DFT results

crystal & system & method & remark & transition level below conduction band (+2/0) [eV] & transition level above valence band (+2/0) [eV] \\
\hline
self-trapped holes (a peroxide at charge +2) in amorphous In-Ga-Zn oxide (In:Ga:Zn = 4:1:1) & on atoms within a few Å of an O site at the top of the valence band, originally bonded to In at 2.05 Å, In at 2.11 Å, In at 2.15 Å & HISS & a learned potential made the glass; not checked against measurements, and a related check on crystals missed; one site in one model & 1.81 & 1.40 \\